{"formula": "Ni4Co2FeMn", "sg": "#25", "case": "uniaxial strain ε = -2% along [100]", "xc": "MEAM (force field)", "energy relative to the unstrained cell [meV/atom]": 1.965, "uniaxial stress, positive in tension [GPa]": -2.751}
{"formula": "LuSe (lutetium monoselenide)", "sg": "#194", "xc": "PET-OMAD-S (machine-learned potential)", "energy relative to the rocksalt structure [meV/atom]": -69.38}
{"formula": "AlZr2", "sg": "#140", "case": "(001)-plane biaxial strain: -1%", "xc": "EAM (force field)", "remark": "doubtful: it relaxed to a cell whose proportions differ from the given one's by over 8%", "energy relative to the unstrained cell [meV/atom]": 1.216, "mean in-plane stress, positive in tension [GPa]": -0.916}
{"formula": "AlBAs2", "sg": "#24", "case": "uniaxial strain ε = -2% along [001]", "xc": "PBEsol", "calculated band gap [eV]": 0.6}
{"formula": "CdPbS2O6", "sg": "#6", "case": "(001)-plane biaxial strain: +1.5%", "xc": "revPBE", "hole mass (harmonic mean over directions) [m_e]": 1.520}
{"formula": "NaK2Cl3", "sg": "#164", "xc": "PBEsol", "volume [Å³/atom]": 27}
{"formula": "BiK3SbCl9", "sg": "#156", "xc": "PET-MAD-S 1.6 (machine-learned potential)", "lowest optical phonon at the zone centre (negative if imaginary) [cm⁻¹]": -53.30}
{"formula": "Nb4TaZrN6", "sg": "#12", "case": "(100)-plane biaxial strain: +2%", "xc": "vdW-DF2", "density of states within about 0.4 eV of the Fermi level [states/eV per atom]": 0.327}